First-principles data

Calculations on Co in an interstitial position (Co(i)) in baddeleyite-type hafnium dioxide (charge -1, atom: Hf with 7 O at 2.04 to 2.35 Å and 1 Co at 2.57 Å, 2.6 Å from the defect) with HSE06 ΔSCF on r²SCAN geometries (remark: such values missed their lab check, which had only other elements; the frozen core may make Hf's shifts 10 to 20% too large) yield a Hf 4f BE shift vs. pristine crystal of -1.18 eV.
Calculations on the band of the rock of CH2 bonded to C and N (mixed with the rock of CH3 bonded to C; the 3rd highest in wavenumber of 3 such; 3 modes per cell) at the reacting site after the step O-H* + Hf(NEt2)4 → O-Hf(NEt2)3* + HNEt2 on hydroxylated α-cristobalite SiO2(101) (single silanols, 4.9 OH/nm²) (cell area 1.6 nm²) with rev-vdW-DF2 (remark: not checked against measurements; the product may have lower forms) yield an infrared intensity per cell for polarization perpendicular to the surface of 4.7 km/mol.